r²SCAN predicts that LaRu2RhB2 in Cmmm, #65 has a wavelength (dip in reflectance) of 500 nm and a reflectance (dip in reflectance) of 44 %. r²SCAN predicts that Hf3Zr2 in Cmcm, #63 has a mean Bader charge (Hf) of -0.28 e and a mean Bader charge (Zr) of 0.42 e.